HISS predicts that Fe3Cu2 in R-3m (remark: not the ground state) has a calculated band-gap energy of 0.00 eV.
r2SCAN+D3(BJ) predicts that NbS2 in R-3m (under biaxial strain of -1.2% in the (0001) plane) has a D(E) averaged from about 0.2 eV below to about 0.2 eV above E_F of 0.573 states/eV per atom, a mean Fermi speed of 4.551 10⁵ m/s, an energy relative to the unstrained structure of 3.425 meV/atom and a direction-averaged in-plane stress σ_ip (positive for tension) of -2.370 GPa.
HSE06 gives MgHg7S5Se3 in P3m1 a calculated band-gap energy of 0.23 eV.
HSE06 predicts that Sn3Cd3Se5Te in P4mm (keeping the Sn3Ge3Se5Te lattice) has a calculated band-gap energy of 0.00 eV.
PBEsol+DMFT gives Mn2NiIn3 in P4/mmm (+3% biaxial strain in the (110) plane, other dimensions held) a largest long-lived d-shell local moment in the paramagnetic state of 3.415 μ_B and an instantaneous d-shell moment (maximum over sites) of 3.576 μ_B.
MACE-MPA-0 (machine-learned potential) predicts that Hf3NbRu3Co in Amm2 has a lowest zone-center optical phonon frequency (negative if imaginary) of 73.42 cm⁻¹.
WC gives Au2Ag6P in Immm (remark: doubtful: it includes the strain energy of another functional's geometry) an E_form of 0.05 eV atom⁻¹.
PBEsol gives Fe5RhPt2 in I4/mmm (under biaxial strain of +2% in the (001) plane) a direction-averaged in-plane stress σ_ip (positive for tension) of 2.997 GPa.
HSE06 predicts that Ba4Mg3Al in P4/mmm has an average volume per atom of 40.4 A^3/atom.
r²SCAN gives Cd2Hg3S2Te3 in Imm2 (at a pressure of 3 GPa) a unit-cell parameter a of 4.080 Å, a lattice parameter b of 5.757 Å, a lattice parameter c of 20.70 Å, a theoretical density of 8.698 g/cm3, a mean nearest-neighbor separation of 2.797 Å and a minimum first-shell coordination distance d_min of Hg of 2.729 Å.
PBEsol gives NiCo3Ag3Cu in P-4m2 an average volume per atom of 12.9 A^3/atom.
PBEsol gives Nb8Re in I4/mmm a B_0 of 201 GPa.
HSE06 predicts that V5CoSi2 in P-4m2 has a B_0 of 229 GPa.
PBEsol+DMFT gives Heusler VCo2Ga a calculated band-gap energy of 0.00 eV.
mTASK predicts that SiBr3At in Pmn21 (remark: doubtful) has a conduction-band effective mass of 5.82 m_0.
PBEsol predicts that KTlCa2Br6 in R3 has a calculated E_g (direct) of 3.944 eV.